Calculations on PtNO2F6 (space group Cmmm, orthorhombic) (+1.6% axial strain in the [010] direction) with LDA yield a magnetic moment of 0.10 Bohr magnetons per atom. With HSE06, we obtain for MgV2O5 (space group Cmcm) (at 6 GPa) a magnetic moment of 0.25 Bohr magnetons per atom. With MS-B86bl, we obtain for K2MnGeF6 (space group R-3) (+2% biaxial strain in the (0001) plane) a magnetic moment of 0.50 Bohr magnetons per atom. Calculations on CoAg4Al3 (space group R3m) (spins alternating (0001) planes) with r²SCAN yield a magnetic moment of 0.00 Bohr magnetons per atom. Calculations on Pu2SOF2 (space group P-4m2, tetragonal) (P-4m2 ordered phase, 33% dissimilar pairs) with r²SCAN yield a magnetic moment of 1.67 Bohr magnetons per atom. With r²SCAN, we obtain for NiGaSi2O6 (space group R3, rhombohedral) (R3 ordered phase, 50% dissimilar pairs) a magnetic moment of 0.20 Bohr magnetons per atom. With BLYP+SOC, we obtain for CrCo6Sn (space group P4/mmm, tetragonal) a magnetic moment of 0.00 Bohr magnetons per atom. With TM, we obtain for Ti4Ir2Co (space group R-3m, rhombohedral) a magnetic moment of 0.13 Bohr magnetons per atom. With r²SCAN, we obtain for Co3Sn2Pd2Ni (space group P-4m2, tetragonal) a magnetic moment of 0.67 Bohr magnetons per atom. Calculations on TiAlO3 (space group Pnma, orthorhombic) (+4.5% biaxial strain parallel to (001)) with PBEsol yield a magnetic moment of 0.20 Bohr magnetons per atom. With HSE06, we obtain for Mn2As2O7 (space group C2/m, monoclinic) (AFM, alternating (100) planes) a magnetic moment of 0.00 Bohr magnetons per atom. Calculations on FeCo4Cu3 (space group Pmmm, orthorhombic) (+1% biaxial strain parallel to (100)) with r²SCAN yield a magnetic moment of 1.30 Bohr magnetons per atom. Calculations on CrIr3 (space group Pm-3m, cubic) (+0.75% [110]/[001] shear strain) with r²SCAN yield a magnetic moment of 0.33 Bohr magnetons per atom. With PBEsol, we obtain for MnIr2Sn4 (space group R-3m) (remark: not the ground state) a magnetic moment of 0.48 Bohr magnetons per atom. With DD-RSH-CAM, we obtain for TlNiInF6 (space group P312) (on the lattice of TlNiGaF6) a magnetic moment of 0.22 Bohr magnetons per atom. Calculations on Li3NiO2 (space group P42/mnm) with rSCAN yield a magnetic moment of 0.17 Bohr magnetons per atom.